Calculated properties

At the r2SCAN+rVV10 level, Ta3Mn3Co3AlGa2 (Imm2) (remark: doubtful: the gap is so narrow that the bands may be inverted) shows a me* of 1.27 m₀.